* triclinic RbInBr₆ (rubidium indium bromide) in P1: DFT (PBEsol) bulk modulus B0 6 GPa
* Ga2ZnGeO6 in R3: SevenNet-0 (machine-learned potential) bulk modulus B0 184 GPa
* monoclinic Mg₂VO₄ (magnesium vanadium oxide) in C2/m: MACE-MPA-0 (machine-learned potential) bulk modulus B0 122 GPa
* tetragonal Ti₃Mo₂Co intermetallic in P4/mmm: PET-OMat-S (machine-learned potential) bulk modulus B0 167 GPa
* SrCuSF in P4/nmm: DFT (PBEsol) bulk modulus B0 76 GPa
* rhombohedral ZrOHI in R3̄m: HSE06+D3(BJ) bulk modulus B0 64 GPa
* cubic CuGaAl intermetallic in F4̄3m: DFT (PBEsol) bulk modulus B0 101 GPa
* orthorhombic CuGe₂Te₃ in Imm2: r2SCAN meta-GGA bulk modulus B0 47 GPa
* Li3Rh6Si2Ge in Immm: DFT (PBEsol) bulk modulus B0 203 GPa
* monoclinic KSeBiS in Cm: MACE-MPA-0 (machine-learned potential) (remark: doubtful: the cell is unstable against strain in DFT) bulk modulus B0 11 GPa
* Cd2SnS3 in Immm: r2SCAN meta-GGA bulk modulus B0 71 GPa
* TiAg2Au in I4/mmm: r2SCAN meta-GGA (remark: doubtful: it relaxed to a cell whose proportions differ from the given one's by over 8%) bulk modulus B0 115 GPa
* hexagonal CaRhP (calcium rhodium phosphide) in P6̄m2: PET-OMat-S (machine-learned potential) bulk modulus B0 93 GPa
* trigonal MgCd₂ZnO₄ (magnesium cadmium zinc oxide) in P3m1: DFT (PBEsol) bulk modulus B0 112 GPa
* tetragonal Hg₄S₃Se in I4/mmm: DFT (PBEsol) bulk modulus B0 79 GPa
* tetragonal Co₃Ir₃Ni₂Si₄ (cobalt iridium nickel silicide) in I4̄2m: HSEsol bulk modulus B0 235 GPa
* monoclinic Ni₁₀SnSb (nickel tin antimonide) in C2/m: DFT (PBEsol) bulk modulus B0 204 GPa
* cubic CuZnIn intermetallic in F4̄3m: PET-OMAD-S (machine-learned potential) bulk modulus B0 79 GPa
* trigonal V₃WGa₂C₂ (vanadium tungsten gallium carbide) in P3m1: DFT (PBEsol) bulk modulus B0 201 GPa
* tetragonal AgMg₂GaTe₄ (silver magnesium gallium telluride) in I4̄2m: PET-OMat-S (machine-learned potential) bulk modulus B0 37 GPa
* HfIn2Al in I-4m2: DFT (PBEsol) bulk modulus B0 97 GPa
* NiAlP in F-43m: DFT-LDA bulk modulus B0 159 GPa
* rhombohedral GaAlB₃N₅ in R3m: HSE06 hybrid DFT bulk modulus B0 283 GPa
* LiYSSe in R3m: PET-OMat-S (machine-learned potential) bulk modulus B0 43 GPa
* monoclinic Pb₄P₂IBr in P2/m: PBEsol+SOC bulk modulus B0 43 GPa
* tetragonal Ag₂AlBSe₄ in I4̄: r2SCAN meta-GGA bulk modulus B0 68 GPa
* Hf2Zr2O in P4/mmm: HSE06 hybrid DFT bulk modulus B0 137 GPa
* cubic RhIrAl₂ intermetallic in Fm3̄m: DFT (PBEsol) bulk modulus B0 230 GPa
* tetragonal NbRhAl₂ intermetallic in P4/mmm: r2SCAN meta-GGA bulk modulus B0 178 GPa
* trigonal Zr₂CN₄ in P3̄m1: DFT (PBEsol) bulk modulus B0 170 GPa
* MgNi2B2 in I4/mmm: MACE-MPA-0 (machine-learned potential) bulk modulus B0 170 GPa
* monoclinic InGaAl₂Sb₂As₂ in Cm: r2SCAN meta-GGA bulk modulus B0 66 GPa